Calculated properties

Q: What does PBEsol give for the band of the torsion of OH bonded to Si (mixed with the motion of the slab's own bonds; skeletal bend at Si bonded to four O; one mode per cell) at the reacting site after the step O-H* + SiMe3(NEt2) → O-SiMe2(NEt2)* + CH4 on a-SiO2 surface at a coverage of 4.1 OH/nm² (1.5 nm² per periodic cell) (remark: not checked against measurements; one small patch, and a learned potential made the glass; the product may have lower forms; less sure, as it couples to atoms that were held; rough, from few k-points)?
A: The infrared intensity (per cell, summed over both in-plane directions) is 280 km/mol.

Task: estimate the r2SCAN+rVV10 result for the band of the twist of CH2 bonded to C and Si (mixed with the rock of CH3 bonded to C; the higher in wavenumber of 2 such; one mode per cell) at the reacting site after the step Si-H* + Si(nPr)Cl3 → Si-Si(nPr)Cl2* + HCl on Si(100)-(2×1):H with one H bonded to each Si of every dimer (1.2 nm² per periodic cell) (remark: not checked against measurements; the product may have lower forms).
Answer: infrared intensity (per cell, field normal to the surface) 1.0 km/mol